amorphous Ga-Zn oxide (Ga:Zn = 2:1), Ga atom (bonded to 5 O at 1.89 to 2.00 Å), defect-free, quenched sample 8 | r2SCAN with semicore states (remark: such values missed their lab check; a learned potential made the glass) | ⁷¹Ga C_Q: 17.8 MHz
amorphous oxide of In and Ga in the atomic ratio 1:1, Ga atom (bonded to 6 O at 1.93 to 2.16 Å), quenched, defect-free, sample ID 5 | r2SCAN with semicore states (remark: such values missed their lab check; a learned potential made the glass) | ⁷¹Ga C_Q: 13.7 MHz
amorphous oxide of Ga and Zn in the atomic ratio 1:1, Ga atom (bonded to 4 O at 1.81 to 1.88 Å), quenched, defect-free, sample ID 3 | r2SCAN with semicore states (remark: such values missed their lab check; a learned potential made the glass) | ⁷¹Ga C_Q: -6.8 MHz
amorphous oxide of In and Ga in the atomic ratio 1:5, Ga atom (bonded to 4 O; 3.70 Å from the defect) at an O vacancy (charge 0; the missing O was bonded to 3 Ga; nearest metals Ga at 1.5 Å, Ga at 1.8 Å, Ga at 2.4 Å, Ga at 2.9 Å and In at 3.6 Å) | LAK on r2SCAN geometries (remark: such values missed their lab check; a learned potential made the glass) | ⁷¹Ga C_Q: 13.4 MHz
amorphous 1:4:1 indium-gallium-zinc oxide, Ga atom (bonded to 4 O; 3.05 Å from the defect) at an O vacancy with one H 2.5 Å away (charge +1; as H on metal; the missing O was bonded to 3 Ga; the metals nearest to the vacant site are Ga at 1.8 Å, Ga at 2.2 Å, Ga at 2.3 Å, Zn at 2.8 Å and Ga at 3.1 Å) | LAK on r2SCAN geometries (remark: such values missed their lab check; a learned potential made the glass) | ⁷¹Ga C_Q: -14.2 MHz
amorphous oxide of In and Ga in the atomic ratio 1:2, Ga atom (bonded to 5 O; 3.71 Å from the defect) at an O vacancy (charge 0; the missing O was bonded to 1 In and 2 Ga; nearest metals In at 1.7 Å, Ga at 1.8 Å, Ga at 2.8 Å, Ga at 3.1 Å and In at 3.3 Å) | LAK on r2SCAN geometries (remark: such values missed their lab check; a learned potential made the glass; includes a lasting rearrangement of the glass) | ⁷¹Ga C_Q: 24.9 MHz
amorphous Ga2O3, Ga atom (bonded to 5 O; to 6 O without the defect; 3.62 Å from the defect) at an O vacancy (charge +2; the missing O was bonded to 3 Ga; nearest metals Ga at 1.7 Å, Ga at 2.0 Å, Ga at 2.8 Å, Ga at 3.3 Å and Ga at 3.3 Å) | LAK on r2SCAN geometries (remark: such values missed their lab check; a learned potential made the glass; includes a lasting rearrangement of the glass) | ⁷¹Ga C_Q: -33.9 MHz
amorphous 2:3:1 indium-gallium-zinc oxide, Ga atom (bonded to 5 O; 3.73 Å from the defect) at interstitial H (charge +1; as a hydroxyl; nearest metals Ga at 2.3 Å, Ga at 2.5 Å, Ga at 2.5 Å, Ga at 2.9 Å and Zn at 3.0 Å) | DFT-r2SCAN (remark: such values missed their lab check; a learned potential made the glass; includes a lasting rearrangement of the glass) | ⁷¹Ga C_Q: 14.4 MHz | EFG asymmetry parameter η: 0.09
amorphous 1:3:2 indium-gallium-zinc oxide, Ga atom (bonded to 4 O; 3.81 Å from the defect) at an O vacancy holding one H (charge -1; as H on metal; the missing O was bonded to 2 Ga and 1 Zn; nearest metals Ga at 1.6 Å, Zn at 1.7 Å, Ga at 1.9 Å, Ga at 2.9 Å and Zn at 3.4 Å) | DFT-r2SCAN (remark: such values missed their lab check; a learned potential made the glass; it may ionize in a larger cell; metals trap two of the electrons, and in HSE06 such forms are almost never as stable as charge +1) | ⁷¹Ga C_Q: -17.2 MHz | EFG asymmetry parameter η: 0.46
amorphous 1:1:2 indium-gallium-zinc oxide, Ga atom (bonded to 4 O; 1.55 Å from the defect) at an O vacancy (charge 0; the missing O was bonded to 2 In and 1 Ga; nearest metals Ga at 1.5 Å, In at 1.7 Å, In at 2.2 Å, Ga at 3.3 Å and Ga at 3.5 Å) | HSE06 on r2SCAN geometries (remark: such values missed their lab check; a learned potential made the glass) | ⁷¹Ga C_Q: 6.3 MHz
amorphous oxide of Ga and Zn in the atomic ratio 5:1, Ga atom (bonded to 4 O at 1.81 to 1.88 Å) (the highest in coupling of 4 such), quenched, defect-free, sample ID 6 | r2SCAN with semicore states (remark: such values missed their lab check; a learned potential made the glass) | ⁷¹Ga C_Q: 27.0 MHz
amorphous 1:3:6 indium-gallium-zinc oxide, Ga atom (bonded to 4 O; 2.50 Å from the defect) at an O vacancy holding two H (charge 0; as two H on metals; the missing O was bonded to 2 Ga and 1 Zn; nearest metals Ga at 1.8 Å, Ga at 1.9 Å, Zn at 2.5 Å, Ga at 2.6 Å and Zn at 3.2 Å) | DFT-r2SCAN (remark: such values missed their lab check; a learned potential made the glass) | ⁷¹Ga C_Q: 18.8 MHz | EFG asymmetry parameter η: 0.34